DFT results

Crystal	Symmetry	Case	Functional	Remark	Total energy with respect to the Pm-ordered phase [meV per atom]
BiSb3Te6	No. 166	-	HSE	doubtful: it includes the strain energy of another functional's geometry	0.694
GaAl3N4	No. 8	Cm order with 46% unlike pairs	HSE	doubtful: it includes the strain energy of another functional's geometry	-0.831
Pb8S3Se5	No. 10	-	LDA	doubtful: it includes the strain energy of another functional's geometry	-2.636
Ga3AlAs4	No. 8	Cm order with 46% unlike pairs	PET-OMat-S (machine-learned potential)	-	0.185
W3Mo5N8	Pmm2	Pmm2 order with 44% unlike pairs	PET-OMat-S (machine-learned potential)	-	0.162
GaAlNAs	No. 8	Cm order with 58% unlike pairs	TPSS	doubtful: it includes the strain energy of another functional's geometry	-0.933
RuRhAl2	No. 10	P4/mmm order	LDA	doubtful: it includes the strain energy of another functional's geometry	4.259
SnGe3C4	No. 12	-	LDA	doubtful: it includes the strain energy of another functional's geometry	-9.760
In8As5Sb3	No. 25	Pmm2 order with 54% unlike pairs	GGA-PBE	-	-1.339
Cd2SSe	No. 26	Pmc21 order with 25% unlike pairs	BLYP	-	1.448
Ge4SSe3	No. 2	-	r²SCAN	doubtful: it includes the strain energy of another functional's geometry	-0.673
Pb2SeTe	No. 10	P4/mmm order	GFN1-xTB (tight binding)	-	51.29
TaSbO5	No. 1	P1 order with 67% unlike pairs	MACE-MPA-0 (machine-learned potential)	doubtful	-15.21
CdMgHg2STe3	No. 25	-	HSE	doubtful: it includes the strain energy of another functional's geometry	-26.98
MgZnO2	No. 31	-	GGA-PBEsol	doubtful: it includes the strain energy of another functional's geometry	-1.734
Zr2CN	Pnnm	-	PET-MAD-S 1.6 (machine-learned potential)	-	-0.878
MoSeTe	Pmmn	-	GGA-PBEsol	doubtful: it includes the strain energy of another functional's geometry	-10.34
GaAlN2	No. 26	-	r²SCAN	doubtful: it includes the strain energy of another functional's geometry	2.815
Ga3AlSb4	No. 9	-	r²SCAN	doubtful: it includes the strain energy of another functional's geometry	-0.058
MgZn3O4	No. 8	Cm order with 46% unlike pairs	rigid-ion Morse (force field)	-	-0.021
Ta2SSe3	R3m	-	TPSS	doubtful: it includes the strain energy of another functional's geometry	0.896
InAlAsSb	Pmm2	-	PET-OMAD-S+D3(BJ) (machine-learned potential)	-	-7.763
SnGe3Se4	No. 2	-	GGA-PBE	doubtful: it includes the strain energy of another functional's geometry	-0.688
MgCdZn2O4	P1	-	TPSS	doubtful: it includes the strain energy of another functional's geometry	-1.160